DFT results

DFT-PBE run on AlIn2ScN4 (space group C2/m), neutral point defect Al_In, pure-element reservoirs, 32-atom supercell (remark: doubtful: it includes the strain energy of another functional's geometry) finished: formation energy E_f = -2.9 eV
DFT-PBE run on Nb5TaAsP5 (space group Cm), neutral point defect V_P (site 1 of 5), pure-element reservoirs, 36-atom supercell (remark: doubtful: it includes the strain energy of another functional's geometry) finished: formation energy E_f = 3.9 eV